Calculated properties

Q: What does r2SCAN give for oxygen interstitial near the heterointerface of an amorphous Al₂O₃ film on amorphous InGa₃Zn₂O₈ (layer: amorphous Al₂O₃, distance from interface 1: 2.4 Å, bonded atoms: 3 Al + 1 O (charge 0), 4 Al (charge -2)) (remark: one site in one model; a metastable level in HSE06; the same calculation in HSE06 missed its lab check)?
A: The ε(0/-1) − E_VBM, a-InGa₃Zn₂O₈ is 1.48 eV and the ε(-1/-2) − E_VBM, a-InGa₃Zn₂O₈ is 1.30 eV.

Q: What does HSE06 give for oxygen vacancy with 2 incorporated hydrogen atoms near the interface of amorphous HfO₂ on amorphous InGa₃Zn₂O₈ (z = 0.7 Å into amorphous InGa₃Zn₂O₈, with z = 0 at interface 1) (remark: one site in one model; one charge is only metastable; the passivant doesn't stay bonded at the defect; includes a wider rearrangement of the stack; this method missed its lab check)?
A: The ε(+4/+3) − E_VBM, a-InGa₃Zn₂O₈ is 4.63 eV.